Calculated properties

PdPtGe4 [Pnc2]; r2SCAN; theoretical band gap with spin-orbit coupling 0.00 eV
monoclinic Tl2PuSnSe4 [P2/m]; r²SCAN+rVV10; theoretical band gap with spin-orbit coupling 0.00 eV
monoclinic Au4GeBi2 [P2_1/m]; HSE06; theoretical band gap with spin-orbit coupling 0.00 eV
tetragonal BaSrIr2N2 [P-4m2]; HSE06; theoretical band gap with spin-orbit coupling 0.00 eV
monoclinic Ba2AuSi2 [C2/m]; r2SCAN; theoretical band gap with spin-orbit coupling 0.00 eV
monoclinic RbNaTlSe2 [C2/m]; HSE06; theoretical band gap with spin-orbit coupling 0.00 eV
TlCeH2Br8 [P-1]; r²SCAN+rVV10; theoretical band gap with spin-orbit coupling 0.00 eV
hexagonal Mg3IrSn3 [P6_3/mmc]; r2SCAN; theoretical band gap with spin-orbit coupling 0.00 eV
Sr5Ga2Bi [I4/mcm]; r2SCAN; theoretical band gap with spin-orbit coupling 0.00 eV
rhombohedral Au4SnP10 [R3m]; HSE06; theoretical band gap with spin-orbit coupling 0.00 eV
tetragonal HfRh4Zn2Al [P4/mmm]; r2SCAN; theoretical band gap with spin-orbit coupling 0.00 eV
AgMgSnSe4 [Imma]; HSE06; theoretical band gap with spin-orbit coupling 0.00 eV